DFT results

We ran r²SCAN+D3(BJ) on KYSeS (space group C2/m) (remark: doubtful: it includes the strain energy of another functional's geometry) and found that its mixing energy relative to KYS2 and KYSe2 in the P-3m1 structure is 5.979 meV/atom.